Calculated properties

Task: estimate the r2SCAN molecular dynamics result for the recoil ejection of Ge from the surface of dimerized Si0.5Ge0.5(100) (2×1) with one H adsorbed on every dimer atom (kick along the outward normal to the Ge atom, which has 3 Ge-Ge and 1 Ge-Si bonds to the surface and lies 2.66 Å below the highest atom, 1.22 nm² cell at 0 K) (remark: not checked against measurements; it probably has to squeeze past another atom; a weaker kick sends it skimming sideways, and might free it in the end).
Answer: energy threshold for recoil-induced ejection (E_thr) 10.9 eV and threshold recoil energy / frozen-atom removal energy 1.40

Task: estimate the r2SCAN molecular dynamics result for the recoil ejection of N from the surface of clean Cu(111) surface after addition of 1.5 N/nm² (kick along the outward normal to the N atom, which has 3 N-Cu bonds to the surface and is outermost, 0.66 nm² cell at 0 K) (remark: this method missed its lab check on differences between elements' cohesive energies).
Answer: energy threshold for recoil-induced ejection (E_thr) 3.69 eV and threshold recoil energy / frozen-atom removal energy 1.04